DFT results

* Th2BeAlSi2 in Imm2: DFT-r2SCAN volumetric mass density 7.56 g cm⁻³, E_compound − E_competing phases 6 meV per atom, cohesive energy 5.40 eV atom⁻¹, D(E_F) 0.46 per eV per atom
* hexagonal Nb2BeBP in P-6m2, no. 187, temperature: 300: scattering in proportion to the density of states in r2SCAN with spin-orbit coupling undoped Seebeck coefficient at 300 K (scattering rate proportional to the DOS) 0 μV/K
* Mg2In in I41/amd: r2SCAN, from the optical spectrum intraband plasma energy ħω_p 6.65 eV
* cubic CuGa in P2_13, no. 198: DFT-r2SCAN volumetric mass density 8.13 g cm⁻³, E_compound − E_competing phases 94 meV per atom, cohesive energy 3.39 eV atom⁻¹, D(E_F) 0.16 per eV per atom
* tetragonal RaAu2Si2 in I4/mmm, no. 139: DFT-r2SCAN average volume per atom 22.4 Å³/atom
* Sc2Zr4TiIr3 in P4/mbm: DFT-r2SCAN average volume per atom 20.4 Å³/atom
* orthorhombic Ni2F5 in Cmmm, no. 65: r2SCAN+U formation energy per atom -1.98 eV atom⁻¹
* LaTh2 in P-3m1: PBEsol with the coupling to phonons Sommerfeld coefficient 21.58 mJ/(mol K²)
* KLiAl2Te4 in I-4: DFT-r2SCAN calculated band gap E_g 2.60 eV
* trigonal LiNi2Ge2 in P-3m1, no. 164: DFT-r2SCAN phonon-limited resistivity at 300 K along the most conductive direction (r2SCAN) 9.29 μΩ-cm, ρ_max/ρ_min over crystal directions in r2SCAN 1.16, electron-phonon resistivity at 77 K in the Ziman approximation 1.44 μΩ-cm, r2SCAN phonon-limited TCR at 300 K 0.371 % per K, Drude momentum relaxation time at T = 300 K calculated with r²SCAN 18.3 fs, Drude plasma frequency calculated with r2SCAN 5.11 eV
* trigonal ordered BiSBr0.5Cl0.5 in P3m1, no. 156: r2SCAN+D4 electron effective mass for density of states calculations 0.91 m₀, smallest splitting between the lowest and next conduction bands near the conduction band minimum 0.30 eV, electron effective mass in the lightest direction 0.33 m₀, electron effective mass in the heaviest direction 47.31 m₀, energy of the next band above the CBM at the same k-point, relative to the CBM 0.34 eV, density of states effective mass of holes m_dh 8.19 m₀
* tetragonal Ta3Se2 in I4/mmm, no. 139: DFT-r2SCAN root-mean-square Fermi speed ⟨v_F²⟩^(1/2) 6.31 10⁵ m/s, average plasma frequency parallel to the layers calculated with r2SCAN 5.12 eV
* K4MgMoN4 in I222: DFT-PBEsol net magnetic moment μ 0.00 μB/atom
* monoclinic Cs2CaSnO4 in P2_1/m, no. 11, temperature: 300: DFT-r2SCAN lattice thermal conductivity along the most conductive direction at 300 K (BTE, r2SCAN) 1.29 W/m·K, isotopically pure average lattice thermal conductivity at 300 K (r2SCAN, BTE) 1.17 W/m·K, Γ_4ph/Γ_total of heat-carrying phonons at 300 K (r2SCAN, BTE) 18 %, phonon mean free path at which the normalized cumulative κ_L reaches 0.5 (BTE with r2SCAN, T = 300 K) 7.5 nm
* monoclinic CsKO in C2/m, no. 12: vdW-DF3-opt2 calculated band gap E_g 0.84 eV
* monoclinic SrSeBr in P2_1/c, no. 14: vdW-DF-cx calculated band gap E_g 1.03 eV